formula  symmetry  system  method  result
SrCa5O6  C2/m  -1.5% biaxial strain in the (001) plane, other dimensions held  N12  ΔE vs. the undeformed cell 6.242 meV per atom; average of the two in-plane principal stresses (tension taken as positive) -4.375 GPa
SiP (silicon monophosphide)  No. 12  ε = +3% along [010], all other strain components zero  r²SCAN+D3(BJ)  ΔE vs. the undeformed cell 9.602 meV per atom; σ_uniaxial (tensile > 0) 4.868 GPa
TiO2(B)  C2/m  +1.5% uniaxial strain along [001]  GFN1-xTB (tight binding)  ΔE vs. the undeformed cell 1.400 meV per atom; σ_uniaxial (tensile > 0) 2.739 GPa
BaWSe4  No. 141  -2% (001) biaxial strain  PBEsol  ΔE vs. the undeformed cell 4.234 meV per atom; average of the two in-plane principal stresses (tension taken as positive) -1.035 GPa
LiNbO3-type zinc tin trioxide  -  ε_[1-100] = +3%, uniaxial  rigid-ion Morse (force field)  ΔE vs. the undeformed cell 7.338 meV per atom; σ_uniaxial (tensile > 0) 7.021 GPa
TiAu4  No. 87  +0.8% (110) biaxial strain  r2SCAN  ΔE vs. the undeformed cell 1.217 meV per atom; average of the two in-plane principal stresses (tension taken as positive) 1.392 GPa
scheelite-type ScVO4  I41/a  -0.75% biaxial strain in the (001) plane  r²SCAN+rVV10  ΔE vs. the undeformed cell 1.376 meV per atom; average of the two in-plane principal stresses (tension taken as positive) -2.864 GPa
Ag2GeS3  No. 9  +1% (010) biaxial strain  r2SCAN  ΔE vs. the undeformed cell 1.023 meV per atom; average of the two in-plane principal stresses (tension taken as positive) 0.736 GPa
HgMgSe2  Pmc21  +3.6% biaxial strain in the (001) plane  vdW-DF3-opt1  ΔE vs. the undeformed cell 16.28 meV per atom; average of the two in-plane principal stresses (tension taken as positive) 2.568 GPa
Cu2HgSiSe4  No. 121  -3% (001) biaxial strain  PET-OMAD-S (machine-learned potential)  ΔE vs. the undeformed cell 9.262 meV per atom; average of the two in-plane principal stresses (tension taken as positive) -2.284 GPa
wurtzite CdS  P63mc  +1.5% uniaxial strain along [1-100], other dimensions held  r2SCAN  ΔE vs. the undeformed cell 1.146 meV per atom; σ_uniaxial (tensile > 0) 1.260 GPa
antifluorite dimagnesium silicide  -  +1% (111) biaxial strain  SevenNet-0+D3(BJ) (machine-learned potential)  ΔE vs. the undeformed cell 1.339 meV per atom; average of the two in-plane principal stresses (tension taken as positive) 1.025 GPa
YFI2  No. 194  -3% (11-20) biaxial strain  r²SCAN+D3(BJ)  ΔE vs. the undeformed cell 9.667 meV per atom; average of the two in-plane principal stresses (tension taken as positive) -1.978 GPa
GaAl2As3  No. 156  +0.8% (11-20) biaxial strain  PBEsol+D3  ΔE vs. the undeformed cell 1.377 meV per atom; average of the two in-plane principal stresses (tension taken as positive) 1.199 GPa
HfZr2TiO8  No. 121  +1% (001) biaxial strain  r2SCAN  ΔE vs. the undeformed cell 3.552 meV per atom; average of the two in-plane principal stresses (tension taken as positive) 5.091 GPa
Ge2N2O  Imm2  +1.6% biaxial strain in the (001) plane  MACE-MPA-0+D3(BJ) (machine-learned potential)  ΔE vs. the undeformed cell 4.106 meV per atom; average of the two in-plane principal stresses (tension taken as positive) 2.970 GPa
In2AlN3  No. 156  ε = -1.5% along [0001], all other strain components zero  PBEsol  ΔE vs. the undeformed cell 3.283 meV per atom; σ_uniaxial (tensile > 0) -4.768 GPa
BaSi2 (barium silicide)  No. 191  -2% (11-20) biaxial strain  SevenNet-0 (machine-learned potential)  ΔE vs. the undeformed cell 2.660 meV per atom; average of the two in-plane principal stresses (tension taken as positive) -0.886 GPa
CdZn3Se4  R3m  -2.4% biaxial strain in the (11-20) plane  Stillinger-Weber (force field)  ΔE vs. the undeformed cell 9.955 meV per atom; average of the two in-plane principal stresses (tension taken as positive) -2.878 GPa
tetragonal zirconium(IV) oxide  -  ε_[001] = -2%, uniaxial  r2SCAN  ΔE vs. the undeformed cell 4.325 meV per atom; σ_uniaxial (tensile > 0) -6.322 GPa
Al2NP  P3m1  +1.6% biaxial strain in the (11-20) plane, other dimensions held  GAM  ΔE vs. the undeformed cell 6.333 meV per atom; average of the two in-plane principal stresses (tension taken as positive) 4.124 GPa
K2CoF2Br2  No. 12  +1% (001) biaxial strain  CHGNet 0.3.0 (machine-learned potential)  ΔE vs. the undeformed cell 0.431 meV per atom; average of the two in-plane principal stresses (tension taken as positive) 0.287 GPa
LiIBr2  No. 194  ε_[1-100] = +2%, uniaxial  PBEsol  ΔE vs. the undeformed cell 0.635 meV per atom; σ_uniaxial (tensile > 0) 0.330 GPa
TiNiCuAl  No. 216  -1% (001) biaxial strain  EAM (force field)  ΔE vs. the undeformed cell -0.267 meV per atom; average of the two in-plane principal stresses (tension taken as positive) 0.352 GPa